{"compound": "molybdenum(III) bromide", "space_group": "R-3c", "expt.": "MoBr3 (phase not stated): formation enthalpy -284 kJ/mol (298 K)", "method": "r²SCAN+rVV10", "remark": "not the ground state", "formation energy [eV per atom]": -0.9}
{"compound": "ZnHgMg4O6", "space_group": "P-3m1", "method": "DFT (r2SCAN)", "formation energy [eV per atom]": -2.3}
{"compound": "Mg4Na2Cs2As3P", "space_group": "I4mm", "method": "DFT (LDA)", "formation energy [eV per atom]": -0.7}
{"compound": "InGa4As4Sb", "space_group": "Cm", "method": "DFT (r2SCAN)", "formation energy [eV per atom]": -0.4}
{"compound": "Ga2Pd2Lu", "space_group": "I4/mmm", "method": "DFT (r2SCAN)", "formation energy [eV per atom]": -0.8}
{"compound": "Na2RbF3", "space_group": "Immm", "method": "PET-MAD-S 1.6 (machine-learned potential)", "formation energy [eV per atom]": -2.9}
{"compound": "TlNaS", "space_group": "P4/nmm", "method": "DFT (r2SCAN)", "formation energy [eV per atom]": -0.8}
{"compound": "sodium fluorotitanate", "space_group": "P-62m", "method": "DFT (r2SCAN)", "formation energy [eV per atom]": -3.3}
{"compound": "Ga3AlBa2O8", "space_group": "P1", "method": "DFT-PBEsol", "formation energy [eV per atom]": -2.5}
{"compound": "Pd2CaP2", "space_group": "P4/mmm", "method": "DFT-PBEsol", "formation energy [eV per atom]": -0.9}
{"compound": "Sn2CaSb", "space_group": "P4/mmm", "method": "RPA@r²SCAN", "formation energy [eV per atom]": -0.4}
{"compound": "Na4H2O2BrCl", "space_group": "Pm", "method": "r²SCAN+D4", "formation energy [eV per atom]": -1.7}
{"compound": "NaReCl6", "space_group": "R-3", "method": "r²SCAN+D3(BJ)-ATM", "formation energy [eV per atom]": -1.2}
{"compound": "Sr3BaI4Br4", "space_group": "Pm", "method": "PET-OMat-S (machine-learned potential)", "formation energy [eV per atom]": -2.1}
{"compound": "CaSrCs2I2Br4", "space_group": "I4/mmm", "method": "DFT-PBEsol", "formation energy [eV per atom]": -2.0}
{"compound": "RhAuS2", "space_group": "R-3m", "method": "hybrid DFT (HSE06)", "formation energy [eV per atom]": -0.6}
{"compound": "Al5P4Sb", "space_group": "I-4", "method": "WC", "remark": "doubtful: it includes the strain energy of another functional's geometry", "formation energy [eV per atom]": -0.5}
{"compound": "SnCoFeSi3", "space_group": "C2", "method": "r²SCAN-L", "remark": "doubtful: it includes the strain energy of another functional's geometry", "formation energy [eV per atom]": 0.1}
{"compound": "Zn2GeTe4", "space_group": "I-4", "method": "SevenNet-l3i5 (machine-learned potential)", "formation energy [eV per atom]": -0.3}
{"compound": "Zn3CdBe3S7", "space_group": "R3m", "method": "DFT (LDA)", "remark": "doubtful: it includes the strain energy of another functional's geometry", "formation energy [eV per atom]": -0.9}
{"compound": "LiKGeCl6", "space_group": "F-43m", "method": "PET-OMat-S (machine-learned potential)", "formation energy [eV per atom]": -1.4}
{"compound": "Fe7Co2", "space_group": "P-31m", "method": "DFT (r2SCAN)", "formation energy [eV per atom]": 0.7}
{"compound": "Sr2Mo4SiGe3C2", "space_group": "I4mm", "method": "vdW-DF-cx", "remark": "doubtful: it includes the strain energy of another functional's geometry", "formation energy [eV per atom]": -0.3}
{"compound": "Ti2MoCu", "space_group": "P4/mmm", "method": "rev-vdW-DF2", "formation energy [eV per atom]": -0.1}
{"compound": "SnInAu", "space_group": "P2/m", "method": "hybrid DFT (HSE06)", "formation energy [eV per atom]": -0.1}
{"compound": "MgPtSn", "space_group": "F-43m", "method": "hybrid DFT (HSE06)", "remark": "doubtful: it includes the strain energy of another functional's geometry", "formation energy [eV per atom]": -0.8}
{"compound": "CaAg5", "space_group": "P6/mmm", "method": "DFT-PBEsol", "formation energy [eV per atom]": -0.2}
{"compound": "ZrTaCN", "space_group": "P63mc", "method": "MACE-MPA-0 (machine-learned potential)", "formation energy [eV per atom]": -1.0}
{"compound": "CdHg4SSe4", "space_group": "I-4m2", "method": "DFT (r2SCAN)", "formation energy [eV per atom]": -0.3}
{"compound": "NiRh2Hf", "space_group": "P4/mmm", "method": "SevenNet-l3i5 (machine-learned potential)", "formation energy [eV per atom]": -0.7}
{"compound": "WScMgCaO6", "space_group": "Cm", "method": "DFT (LDA)", "formation energy [eV per atom]": -3.1}
{"compound": "YAgTeSe", "space_group": "Cmm2", "method": "optB88-vdW", "formation energy [eV per atom]": -1.1}